Simulation summary

rev-vdW-DF2 gives the band of the bend of OH bonded to Si (the highest in wavenumber of 3 such; one mode per cell) at the reacting site after the step O-H* + RuCpEt(CO)2 → O-Ru(C5H5)(CO)2* + C2H6 on α-cristobalite SiO₂(101) slab bearing 4.9 single silanols (≡Si-OH) per square nanometer of surface (1.6 nm² supercell) (remark: such values missed their lab check in r2SCAN+rVV10; the product may have lower forms) a harmonic wavenumber of 1085 cm-1.
r2SCAN+rVV10 gives initially bare Si(111), with adatoms and rest atoms (2×2), after adsorbing 3.9 Br per nm² (1.53 nm² cell) (remark: from a provisional projection) a mean ICOHP of the intact back bonds to Si before the modification (surface Si bonded to 1 Br of the added atoms) of -4.62 eV and a mean ICOHP of the intact back bonds to Si after the modification (surface Si bonded to 1 Br of the added atoms) of -4.46 eV.
PBEsol ΔSCF on r2SCAN+rVV10 geometries predicts that a C atom (in C2H5O; bonded to 2 H, O and C) of reacted EtOH (split into C2H5O (on Ta) and H (on Ta)) on bare θ-TaN(0001), ending in Ta (coverage 1.12 per nm²) (remark: not checked against measurements; the surface is metastable, as it has a lower form; other products may be lower) has a core-level C 1s binding-energy shift (relative to C bonded to 2 H, O and C in gaseous EtOH, after adding the adsorbate-free surface's work function) of -0.75 eV.
r2SCAN+rVV10 on rescaled rev-vdW-DF2 geometries gives outward transport of nitrogen atoms at the Al₃Ti (110) facet terminated by aluminum (from the preferred subsurface site in the top 2.15 Å to the preferred adsorption site, at 1.4 N atoms per nm²) (remark: not checked against measurements) an overall barrier (without zero-point energy) of 1.08 eV.
DD-PBE0 on HSE06 geometries predicts that yttrium replacing hafnium complexed with titanium replacing hafnium (YHf–TiHf) in monoclinic hafnium oxide (charge 0, spin 1/2, about C1 symmetry, nucleus: Hf with 7 O at 2.01 to 2.28 Å, 2.16 Å from the atom with the most spin) (remark: a lower, rearranged state exists; the isotropic part lacks core polarization) has an isotropic ¹⁷⁷Hf hyperfine coupling a of -13.0 MHz and an axial ¹⁷⁷Hf hyperfine coupling b (A∥ = a + 2b) of 0.59 MHz.
DD-PBE0 on HSE06 geometries predicts that copper replacing zinc complexed with aluminum replacing zinc (CuZn–AlZn) in ZnO (zinc oxide) (charge +1, spin 1/2, about Cs symmetry, nucleus: Cu with 4 O at 1.92 to 2.18 Å, part of the defect and with the most spin) (remark: transition-metal guests' couplings missed their lab check; much of the isotropic part may be the PAW potential's error; the orbital term is left out, and may be large) has an isotropic ⁶³Cu hyperfine coupling a of -242 MHz.
HSE06 on r2SCAN geometries predicts that O on Sb's site at the Al core of the 30° Shockley partial in AlSb (F-43m) (Burgers vector 1/6⟨112⟩, line along ⟨110⟩, glide plane (111), core structure: glide set, with its core atoms paired along the line, one defect per 17.5 Å of line) (remark: the same calculation in r2SCAN missed its lab check in Si; includes the potential of a charged line, which depends on the cell) has a binding energy to the dislocation (positive if they attract, Fermi level at mid-gap, charge +1 at the core and -1 in the bulk) of 1.02 eV, a binding energy to the dislocation (positive if they attract, charge +1) of 1.33 eV and a binding energy to the dislocation (positive if they attract, charge -1) of 0.93 eV.
PBEsol + dilute-defect thermodynamics gives an additional atom of niobium in Al₃Nb (niobium trialuminide) (I4/mmm) (on the Al sublattice, displacing the host Al, D0_22 type) (remark: not checked against measurements; may not be converged with the cell's size) an effective formation energy at low temperature (stoichiometric crystal) of 6.18 eV.
r2SCAN+rVV10 gives the reaction WCl5 → WCl4* + Cl* (dissociative adsorption) on bare α-Al2O3(0001) (1.37 nm² surface cell) (remark: charges from the smooth valence density) a Bader charge of the reacting O atom at the transition state of -1.48 e, a Bader charge of the reacting Al atom at the transition state of 2.46 e, a Bader charge of the reacting W atom at the transition state of 2.38 e and a Bader charge of the reacting Cl atom at the transition state of -0.76 e.
PBEsol ΔSCF on r2SCAN+rVV10 geometries gives a C atom (bonded to 3 H and N; C-N 1.46 Å) of intact adsorbed Hf(NMe2)4 on clean m-ZrO₂(1̄11) (θ = 0.75 nm⁻²) (remark: not checked against measurements) a core-level C 1s binding-energy shift (relative to C bonded to 3 H and N in gaseous Hf(NMe2)4, a mean over 8 such atoms) of -0.29 eV.
TASK on r2SCAN geometries predicts that InAs (F-43m) with B on 1.56% of the In sites (2.8×10²⁰ cm⁻³) (periodic array of neutral dopants, at the undoped r2SCAN+rVV10 lattice, no spin-orbit coupling) (remark: not checked against measurements) has a shift of the valence band edge on doping (aligned at the host's cores) of 0.000 eV, a spectral weight kept by the valence band edge of 98 %, a share of the valence band edge on B of 0.1 %, a shift of the conduction band edge on doping (aligned at the host's cores) of -0.084 eV, a spectral weight kept by the conduction band edge of 96 % and a share of the conduction band edge on B of 1.7 %.
RPBE on r2SCAN geometries gives Y solute in WC (tungsten carbide) (P6̄m2) (chemical potentials bounded by the elemental phases or spontaneous vacancy formation, competing compounds not considered) (remark: the same calculation in r2SCAN missed its lab check; may not be converged with the cell's size; this route is in doubt) an equilibrium activation energy of diffusion by W vacancies, from its most stable site (W-rich) of 8.83 eV and an equilibrium activation energy of diffusion by W vacancies, from its most stable site (C-rich) of 8.42 eV.